KMgZnBO$_{3}$Br$_{2}$ (No. 146) by PBEsol+U (remark: doubtful: it includes the strain energy of another functional's geometry) -> energy of mixing from KZn2BO3Br2 and KMg2BO3Br2 in the R32 structure -1.370 meV/atom